{"compound": "CsTa3O6(SeO3)2", "space_group": "P-3m1", "method": "HSE06", "enthalpy of formation [eV atom⁻¹]": -2.20}